With DFT-r2SCAN, we obtain for triclinic Li31Mg8Mn7N28 (space group P1) (remark: the magnetic order is undecided) a maximum magnetic moment on an individual atom of 1.49 μ_B, a saturation magnetisation μ_0M_s of 0.19 T, a magnitude of the spin polarization at the Fermi level of 100 % and an energetic preference for ferromagnetism over the lowest-lying alternative ordering of 2 meV per magnetic atom.
With DFT-r2SCAN, we obtain for monoclinic CZGS (Cu2ZnGeS4) (space group Pc) a B_0 of 82 GPa.
Calculations on Fe5AsN4 (space group P-3m1) with r2SCAN+rVV10 yield a volumetric mass density of 5.75 g cm⁻³, an energy above the convex hull of competing phases of 156 meV/atom, a cohesive energy per atom of 4.71 eV per atom and an electronic DOS g(E_F) of 0.34 per eV per atom.
With DFT-r2SCAN, we obtain for orthorhombic VWB (space group Pnma) a net spin moment of 0.0 μB per atom.
With DFT-r2SCAN, we obtain for the (301) surface of monoclinic V8WGe (space group P2/m) an E_surf of 2.7 J/m2.
Calculations on monoclinic Zr2Cr3Si5 (space group C2/c) with DFT-r2SCAN yield a computed bandgap energy of 0.0 eV.
With DFT-r2SCAN, we obtain for Mn4N3 (space group I4/mmm) a modulus of rigidity (G) of 101 GPa and a Young's modulus of 244 GPa.
Calculations on tetragonal SrNb (space group P4/nmm) with DFT-r2SCAN yield a net spin moment of 0.0 μB per atom.